{"compound": "diamond cubic Si", "space_group": "Fd-3m", "system": "interstitial C next to interstitial N, charge 0, spin 1/2, about Cs symmetry, nucleus: Si with 4 Si at 2.32 to 2.36 Å, 3.42 Å from the atom with the most spin, mean of 2 alike", "method": "HSE06", "remark": "the isotropic part lacks core polarization", "isotropic ²⁹Si hyperfine parameter A_iso [MHz]": -32.2, "b(²⁹Si) (A∥ = a + 2b) [MHz]": -4.77}